| crystal | symmetry | case | theory | result |
|---|---|---|---|---|
| cubic KRuO3 | Pm-3m | temperature: 300 | Boltzmann equation in r²SCAN | ⟨Γ/ω⟩ (phonon BTE, r2SCAN, 300 K) 2.03 %; proportion of κL due to wave-like phonon tunnelling at room temperature (Boltzmann equation, r2SCAN) 3.21 % |
| tetragonal Li2NiSi2 | I4_1/amd | temperature: 300 | Boltzmann equation in r²SCAN | ⟨Γ/ω⟩ (phonon BTE, r2SCAN, 300 K) 2.07 %; proportion of κL due to wave-like phonon tunnelling at room temperature (Boltzmann equation, r2SCAN) 8.76 % |
| monoclinic CsTl3Sn4S6 | P2_1 | temperature: 300 | Boltzmann equation in r²SCAN | ⟨Γ/ω⟩ (phonon BTE, r2SCAN, 300 K) 9.41 % |
| AgZnAuSiTe4 | I-4 | temperature: 300 | Boltzmann equation in r²SCAN | ⟨Γ/ω⟩ (phonon BTE, r2SCAN, 300 K) 8.83 % |
| monoclinic Sr3Nb4O8Te | P2_1/m | temperature: 300 | Boltzmann equation in r²SCAN | ⟨Γ/ω⟩ (phonon BTE, r2SCAN, 300 K) 0.86 %; proportion of κL due to wave-like phonon tunnelling at room temperature (Boltzmann equation, r2SCAN) 3.32 % |
| hexagonal W4Mo3Te6S8 | P-6 | temperature: 300 | Boltzmann equation in r²SCAN+rVV10 | ⟨Γ/ω⟩ (phonon BTE, r2SCAN, 300 K) 0.30 %; proportion of κL due to wave-like phonon tunnelling at room temperature (Boltzmann equation, r2SCAN) 0.89 % |
| C-type gadolinium(III) oxide | - | temperature: 300 | Boltzmann equation in r²SCAN | ⟨Γ/ω⟩ (phonon BTE, r2SCAN, 300 K) 1.53 % |